DFT results

compound	symmetry	system	functional	remark	result
diamond-cubic germanium	-	-	PBE	-	DOS near EF (about ±0.4 eV) 0.048 states/eV per atom; ω_max(Γ) of the simulation cell 272.0 cm^-1
Sn₂GeS₂Se₄	-	arsenic-for-selenium substitution (As_Se) (site 1 of 4) in a sheet, 8.33% As	PBE+D3(BJ)	doubtful	workfunction 4.9 eV
monoclinic Ge₂SiN₄	Cc	neutral lithium interstitial defect (Liᵢ), 28-atom cell, from the pure elements	PBEsol	-	formation energy E_f 2.8 eV
trigonal Al₂Ta₃Ti₃C₄	P-3m1	neutral titanium vacancy (V_Ti) (3-fold site), 48-atom cell, from the pure elements	MACE-MPA-0 (machine-learned potential)	-	formation energy E_f 4.5 eV